r2SCAN-D4//ωB97X-D3(BJ) run on the reactant complex of the gas-phase abstraction RhH(CO)4 + Br → Rh(CO)4 + HBr, doublet (remark: not checked against measurements) finished: ΔH(298 K) relative to separated reactants = -73.4 kJ mol⁻¹
RPBE//r2SCAN+rVV10 run on bare GaN(11-20) surface, neutral Be atom on Ga's site, surface supercell of 1.14 nm² (remark: r2SCAN+rVV10 missed its lab check; may include the trapping of the dopant's carrier) finished: energy change on moving the solute from the fifth atomic layer to the top atomic layer (negative if favourable) = -0.67 eV, ΔE_seg, 5th → 2nd atomic layer (< 0 if favourable) = -0.15 eV, energy of segregation to atomic layer 3 from atomic layer 5 (negative values favor segregation) = -0.04 eV, E_seg, L5 → L4 (negative if favorable) = -0.02 eV
r2SCAN ΔSCF on r2SCAN+rVV10 geometries run on clean Si-Co-Si trilayer-terminated CoSi2(111), surface Co atom (bonded to 7 Si, and to N of the adsorbate; 0.4 Å below the adsorbate-free surface's top heavy atom) beside intact adsorbed benzotriazole, at a coverage of 0.91/nm² (remark: its lab check passed, but had no case like this; its calibration, in a metal, may not carry over) finished: Co 2p3/2 BE (vs. E_F, one-point calibration to experiment) = 778.60 eV
r2SCAN+rVV10 run on EtOH adsorbed on AlN(10-10), with one OH on each top Al and one H on each top N, 1.08 intact molecules per nm² (remark: not checked against measurements; the surface is metastable, as it has a lower form) finished: adsorption energy (negative if bound) = -0.74 eV
PBEsol ΔSCF on HSE06 geometries run on amorphous InGaZnO4 capped with amorphous Al2O3, O atom (bonded to 1 Ga at 1.89 Å and 2 In at 2.06 to 2.12 Å; 4.4 Å from the defect's centre; 4.4 Å into the amorphous InGaZnO4 from the interface) at C on O's site with added H (charge +5; 2.7 Å into the amorphous InGaZnO4 from the interface) in a stack (remark: atoms' shifts narrowly missed their lab check; one small model of the interface; includes a wider rearrangement of the stack; atoms move off their sites) finished: E_B(O 1s, with defect) − E_B(O 1s, same atom without defect) = 0.75 eV, initial-state component of the O 1s CLS vs. the same atom in the defect-free cell = 0.76 eV, final-state (screening) contribution to the O 1s binding energy shift relative to the same atom in the defect-free structure = -0.01 eV
r2SCAN molecular dynamics run on bare (10-10)-oriented GaN surface, one impact of a neutral 15 eV Ar atom, incident along the normal, aimed at a point 0.1 Å from the middle of the widest gap between the top atoms, on a line that passes 1.64 Å from N at the top and 1.73 Å from Ga 0.3 Å below the top, slab at 0 K, depths below the host's highest atom, negative above it (remark: one trajectory, not a mean) finished: instantaneous projectile kinetic energy (t = 1.3 fs) = 15.04 eV, instantaneous projectile kinetic energy (t = 8.9 fs) = 15.03 eV, instantaneous projectile kinetic energy (t = 16.5 fs) = 14.63 eV, instantaneous projectile kinetic energy (t = 24.3 fs) = 12.75 eV, instantaneous projectile kinetic energy (t = 34.2 fs) = 6.91 eV, instantaneous projectile kinetic energy (t = 40 fs) = 2.98 eV
optB88-vdW on rev-vdW-DF2 geometries run on bare Ni(111) substrate, ordered monolayer of the thiol C11H24OS (R-SH → RS* + ½ H2, R = 11-hydroxyundecyl), grafting density 4.81 molecules/nm², 1 per simulation cell (remark: not checked against measurements; noisy by about 0.05 eV) finished: substrate workfunction (WF) before SAM deposition = 5.39 eV
GGA-PBEsol run on bare Rh(111), band of the antisymmetric In-C stretch of CH3 bonded to In (one mode per cell) at the reacting site after the step InMe3 → InMe2* + Me*, 1.0 nm² cell (remark: not checked against measurements; the product may have lower forms) finished: absolute IR intensity A per cell (E-field perpendicular to the surface) = 1.6 km/mol
harmonic transition-state theory on rev-vdW-DF2 run on reaction chd* → cyclo[CH2CHCHCHCHCH]* + H* on Mo(110) precovered with 8.0 Cl per nm², 1.12 nm² cell, chd: 1,3-cyclohexadiene (remark: this method missed its lab check on clean surfaces' barriers; the barrier may be too low, as DFT didn't follow the whole path; may be too fast, as any rise to the separated fragments isn't counted) finished: log10 of the rate constant of the forward reaction in s⁻¹ at 200 °C = 0.9, log10 of the rate constant of the forward reaction in s⁻¹ at 300 °C = 2.8, log10 of the rate constant of the forward reaction in s⁻¹ at 400 °C = 4.2, log10 of the reactive sticking coefficient at 300 °C, neglecting site blocking by the layer = -10.0
HSE06+D3(BJ)//r2SCAN+rVV10 run on a 6-atom Zn cluster on hydroxylated monoclinic HfO2(-111), with 2.3 terminal OH and 2.3 bridging OH per nm², lowest form found, unreacted with the surface (remark: the same calculation in r2SCAN+rVV10 missed its lab check) finished: E_b = [n E_adatom/slab − E_cluster/slab − (n − 1) E_slab]/n = 0.19 eV, average energy per atom needed to remove all atoms of the cluster from the surface to vacuum as free atoms = 0.61 eV, binding energy relative to separate adsorbed clusters of 4 and 2 atoms (positive if bound) = 0.57 eV
ωB97M-V//ωB97X-D3(BJ) run on formation of PtH(CH2CHCH2)2(CH3) from Pt(CH2CHCH2)2 and CH4 by gas-phase oxidative addition (remark: this method missed its lab check on activation energies) finished: 298 K activation enthalpy for the singlet channel measured from the separated-reactant asymptote = 180.0 kJ mol⁻¹
DD-PBE0 on HSE06 geometries run on cubic diamond (C), N_C–O_C, charge 0, spin 1/2, about Cs symmetry, nucleus: C with 4 C at 1.47 to 1.55 Å, 1.47 Å from the atom with the most spin, mean of 2 alike finished: isotropic ¹³C hyperfine coupling constant = -27.4 MHz, dipolar part of the ¹³C hyperfine interaction, (A∥ − A_iso)/2 = 1.16 MHz, Voronoi spin population of the atom = -0.002 electrons
DD-RSH-CAM run on rhombohedral BaTiO3 [R3m], P on Ti's site (remark: this charge state isn't settled) finished: d_NN(P–O) at q = +1 = 1.52 Å, P off-site displacement, q = +1 = 0.53 Å, d_NN(P–O) at q = 0 = 1.52 Å, P off-site displacement, q = 0 = 0.51 Å
r2SCAN with HSE06 band edges run on rhombohedral AlLaO3, Pb_Al defect, dopant-favourable growth limit, (Δμ_Pb, Δμ_Al) = (-1.48, -7.22) eV with respect to the elements (remark: not checked against measurements) finished: E_form at the VBM (q = +1) = 0.49 eV, E_form at the VBM (q = 0) = 4.77 eV, E_form at the VBM (q = -1) = 8.31 eV, defect formation energy at mid-gap = 3.15 eV
r2SCAN meta-GGA run on an As vacancy near the interface of Al2O3 on cation-terminated In0.5Ga0.5As(001), 4.9 Å into the In0.5Ga0.5As from interface 1, the upper cation-terminated (001) face of In0.5Ga0.5As against Al2O3, at a site bonded to 2 Ga + 2 In, Fermi level at the VBM of In0.5Ga0.5As, against grey As (remark: one site in one model; not converged with the cell's size; not checked against measurements) finished: E_form(q = +3) = 3.34 eV, E_form(q = +2) = 3.09 eV
r2SCAN ΔSCF on HSE06 geometries run on SiO2/strained-Si0.5Ge0.5(001) (in-plane lattice constant of Si), O atom (bonded to 2 Si at 1.61 to 1.67 Å with an angle of 131°; 3.1 Å from the defect's centre; 1.5 Å into the amorphous SiO2 from the interface) at a Si dangling bond (backed by two Si and one Ge, a centre of the Pb family) (charge -1; 0.7 Å into the Si0.5Ge0.5 from the interface) in a stack (remark: atoms' shifts narrowly missed their lab check; one small model of the interface; the alloy is an ordered stand-in) finished: O 1s BE shift (reference: mean peak position inside the amorphous SiO2, defect absent) = -1.50 eV